First-principles data

| crystal | space group | system | method | work function [eV] |
|---|---|---|---|---|
| Ti5Ru | P4/mmm | (110) surface, 8.5 Å film | MS1 | 4.1 |